First-principles data

Al3InP2As2 (Pm)
functional: PET-OMat-S+D3(BJ) (machine-learned potential)
mixing energy relative to In2PAs and Al2PAs in the R3m structure: 22.79 meV atom⁻¹